DFT results

| Formula | Symmetry | System | Functional | Remark | Result |
|---|---|---|---|---|---|
| IrB | - | (112̄0)-cut slab, about 14 Å thick, with nickel in place of the outermost iridium | PBEsol | - | density of states within about 0.2 eV of the Fermi level 0.338 states/eV per atom |
| NbRh₈ | I4/mmm | (0 0 1) face, 5.7 Å thick film | r2SCAN | - | density of states within about 0.2 eV of the Fermi level 1.564 states/eV per atom |
| HfIrCuAl | F4̄3m | (1 1 0) face, 4.4 Å thick film | r²SCAN-L | - | density of states within about 0.2 eV of the Fermi level 0.964 states/eV per atom |
| Y₃Cu₂Zn₄ | - | (001)-cut slab, roughly 8 angstroms thick, using the ordered phase's crystallographic axes, outermost yttrium atoms replaced by lutetium | PBEsol | - | density of states within about 0.2 eV of the Fermi level 0.908 states/eV per atom |
| Pd2PtSn2 | Cmc21 | (100) surface, 6.5 Å film | PBEsol | doubtful | density of states within about 0.2 eV of the Fermi level 0.420 states/eV per atom |
| Ba₂Rh₂Zn | R3̄m | (112̄0) face, 6.7 Å thick film | PBEsol | - | density of states within about 0.2 eV of the Fermi level 0.797 states/eV per atom |
| PtTeSe₄ | C2/m | - | EV93 | - | density of states within about 0.2 eV of the Fermi level 0.353 states/eV per atom |
| Ti2VGe2 | P4/mbm | (100) surface, 9.8 Å film | BEEF-vdW | - | density of states within about 0.2 eV of the Fermi level 0.810 states/eV per atom; spin polarisation near the Fermi level -10.21 %; largest spin moment on one atom 1.507 μB |
| Fe13Si2 | C2/m | (001) surface, 14.0 Å film | HSE06 | - | density of states within about 0.2 eV of the Fermi level 0.288 states/eV per atom; spin polarisation near the Fermi level -15.14 %; largest spin moment on one atom 3.273 μB |
| L12 Cu₃Zn | - | (1 1 1) face, 4.2 Å thick film | AM05 | doubtful: the k-mesh, or the interpolation on it, may be too coarse | density of states within about 0.2 eV of the Fermi level 0.342 states/eV per atom |
| RhPtNi₂ | I4̄m2 | (1 0 0) face, 5.5 Å thick film | optB88-vdW | - | density of states within about 0.2 eV of the Fermi level 1.720 states/eV per atom; spin polarisation near the Fermi level -21.88 %; largest spin moment on one atom 0.702 μB |
| IrCoGe₄ | P4/mmm | - | HSE06 | - | density of states within about 0.2 eV of the Fermi level 0.277 states/eV per atom |